First-principles data

When a MoGe2(001) [Pnma]/Cu2CdGeS4(110) [Pmn21] Schottky contact is calculated with r2SCAN+rVV10 with HSE06 band edges (remark: this method failed a lab check: a barrier's change between two metals on one substrate), the electron barrier is 0.97 eV and the hole barrier is 0.72 eV. When TaS2/4H-SiC(000-1) is calculated with r²SCAN, the interface energy is 1.44 J/m². We ran r²SCAN on a crystalline Ir3Ta gate on a-HfO2 (remark: a learned potential made the glass) and found that its work function of the parted electrode is 4.777 eV and its unrelaxed work of separation is 2.846 J/m². When AlInAs2(100) [P-4m2] [zincblende (110)] grown on Gd2Ti2O7(110) [Fd-3m] is calculated with r2SCAN+rVV10 with HSE06 band edges (remark: 4f levels left out), the valence offset (film less substrate) is 2.35 eV and the conduction offset (film less substrate) is -0.75 eV. When Pmn21 Cu2MgSiSe4(110) on Cmcm InPO4(010) is calculated with r2SCAN+rVV10 with HSE06 band edges, the valence offset (film less substrate) is 3.03 eV and the conduction offset (film less substrate) is 0.62 eV. When Cr2AlC(0001) [P63/mmc] on BiOF(001) [P4/nmm] is calculated with r2SCAN+rVV10, the shortest distance across is 1.74 Å and the interface dipole is 0.96 eV. We ran r2SCAN+rVV10 with HSE06 band edges on I41md TaP(103) on C2/m Al2O3(100) (remark: this method failed a lab check: a barrier's change between two metals on one substrate) and found that its electron barrier is 3.43 eV and its hole barrier is 3.21 eV. We ran r2SCAN+rVV10 with HSE06 band edges on P42/mbc PdSe(001) on I41/a BaMoO4(001) and found that its valence offset (film less substrate) is 3.21 eV and its conduction offset (film less substrate) is -1.41 eV. We ran r2SCAN+rVV10 on Ti6O(10-11) [P-31c] on ZnGa2S4(100) [I-4] and found that its shortest distance across is 2.29 Å and its interface dipole is -1.57 eV. We ran r2SCAN+rVV10 on the Cu(111)/B-ended ReB2(0001) interface and found that its work of separation is 2.77 J/m², its work of adhesion (at most twice the metal's surface energy) is 2.77 J/m², its contact angle is 60 degrees and its spacing is 1.77 Å. When Cr(110) [Im-3m] on BaTe3(100) [P-421m] is calculated with r2SCAN+rVV10, the shortest distance across is 2.53 Å and the interface dipole is -0.33 eV. When Ir2Si/Si(001), with Zn segregated at the interface is calculated with r²SCAN, the interface energy is -0.04 J/m².